adsorbed CHCHCHCHCHCH on Ir(100) by r²SCAN+rVV10//rev-vdW-DF2 (remark: the same calculation in rev-vdW-DF2 missed its lab check) -> formation energy with CH$_{4}$(g) and H$_{2}$(g) as reference states 3.88 eV